When a neutral As vacancy (site 2 of 3) in Ba2AuCu3As4 [P-4m2] (40-atom cell, from the pure elements) is calculated with DFT-HSE06 (remark: doubtful: it includes the strain energy of another functional's geometry), the ΔE<sub>f</sub> is 0.68 eV. We ran DFT-HSE06 on the (001) surface of monoclinic intermetallic Pd<sub>8</sub>AuZn<sub>2</sub> [C2/m] (17.8-Å-thick slab) and found that its electronic density of states near the Fermi level (within about 0.2 eV) is 0.426 states/eV per atom. When Cd replacing Y in gamma-yttrium disilicate (1 out of 8) is calculated with MGGAC, the total spin magnetic moment of the cell is 1.009 Bohr magnetons and the largest on-site spin moment is 0.179 Bohr magnetons. When Ni2AuIn4 [R-3m] is calculated with PET-OMat-S (machine-learned potential), the lowest zone-center optical phonon frequency (negative if imaginary) is 65.79 cm⁻¹. When tetragonal nickel antimonide (Ni<sub>8</sub>Sb) [I4/mmm] is calculated with DFT-HSE06 (remark: doubtful: it includes the strain energy of another functional's geometry), the formation energy is -0.08 eV/atom. When P replacing Se (site 2 of 2) in orthorhombic Cd<sub>2</sub>Zn<sub>2</sub>SSe<sub>3</sub> [Amm2] (1 out of 12) is calculated with DFT-HSE06 (remark: doubtful: it includes the strain energy of another functional's geometry), the substitution energy E<sub>sub</sub> is 2.66 eV. When the (100) surface of tetragonal intermetallic MgMnPd<sub>6</sub> [I4mm] (7.8-Å-thick slab) is calculated with DFT-HSE06 (remark: doubtful: it includes the strain energy of another functional's geometry), the surface energy σ is 1.45 J/m^2. We ran MACE-MPA-0 (machine-learned potential) on MgZrAg [P4/nmm] and found that its bulk modulus is 67 GPa. We ran DFT-PBEsol on EuLaI4 [C2/c] (remark: doubtful) and found that its electronic density of states near the Fermi level (within about 0.4 eV) is 0.641 states/eV per atom. We ran DFT (LDA) on Sb substituting for Se (site 3 of 3) in Si2SSe3 [Cm] (1 in 18) and found that its total spin magnetic moment of the cell is 1 Bohr magnetons and its largest on-site spin moment is 0.763 Bohr magnetons. When Ti6Ta2Mo [P-3] is calculated with DFT-PBEsol, the mean atomic volume is 16.6 Å³/atom. When Ag replacing Sr in cubic antiperovskite Sr<sub>3</sub>SnO (1 out of 24) is calculated with DFT-r2SCAN (remark: doubtful), the substitution energy E<sub>sub</sub> is 1.83 eV. We ran DFT-PBEsol on orthorhombic hafnium palladium silicide (Hf<sub>3</sub>Pd<sub>4</sub>Si<sub>4</sub>) [Immm] and found that its formation energy is -0.91 eV/atom. We ran DFT-r2SCAN on Sc replacing Y in AlB2-type yttrium disilicide (1 out of 8) and found that its unit-cell parameter a is 4.069 Å, its lattice parameter c is 3.948 Å, its average distance from the dopant site to its 12 nearest neighbors is 3.036 Å and its volumetric strain based on volume per atom is -1.367 %. We ran DFT-r2SCAN on a neutral Hf vacancy (15-fold site) in Hf3GaN [Cmcm] (30-atom cell, from the pure elements) and found that its ΔE<sub>f</sub> is 3.17 eV. We ran DFT-HSE06 on Ca2Ag3Au5P4 [Pm] (remark: doubtful: it includes the strain energy of another functional's geometry) and found that its formation energy is -0.33 eV/atom. We ran DFT-HSE06 on the (100) surface of tetragonal intermetallic TaRuCo<sub>2</sub> [I4/mmm] (3.7-Å-thick slab) and found that its computed band gap is 0.00 eV. When Mg substituting for Zn in TiAuZnGa [Pmmm] (1 in 8) is calculated with DFT-r2SCAN, the unit-cell parameter a is 3.896 Å, the b is 3.912 Å, the lattice parameter c is 4.135 Å, the average distance from the dopant site to its 12 nearest neighbors is 2.845 Å and the volumetric strain based on volume per atom is 0.829 %. When the (10-11) surface of Mg2Pd3Sn3 [P63/mcm] (10.9 Å film) is calculated with DFT-PBEsol, the surface energy σ is 0.84 J/m^2. We ran DFT-HSE06 on a neutral Ga antisite on the Pd site in rhombohedral intermetallic YRh<sub>2</sub>PdGa<sub>4</sub> [R-3m] (supercell size: 32 atoms) and found that its electronic density of states near the Fermi level (within about 0.4 eV) is 0.353 states/eV per atom. When the (10-10) surface of hexagonal RuB (ruthenium monoboride) [P6<sub>3</sub>/mmc] (4.9-Å-thick slab) is calculated with r2SCAN+SOC, the WF is 5.21 eV. When CrCo3 [P63/mmc] is calculated with DFT (LDA), the total magnetic moment per atom is 0.00 μB per atom. When a slab model of the (110) surface of cadmium zinc sulfide (CdZnS<sub>2</sub>) (t<sub>film</sub> ≈ 10 Å, surface ∥ parent {21-30}_hex) is calculated with AM05, the ionization energy is 5.55 eV. When tetragonal strontium ruthenium germanide (SrRuGe<sub>3</sub>) [I4mm] is calculated with MACE-MPA-0 (machine-learned potential), the bulk modulus is 77 GPa.